According to SOGGA11, Zr₅Se₂S₂ (#12) (remark: doubtful: it includes the strain energy of another functional's geometry) has a ΔH_mix relative to Zr₅Se₄ (I4/m) and Zr₅S₄ (I4/m) of -0.139 meV per atom.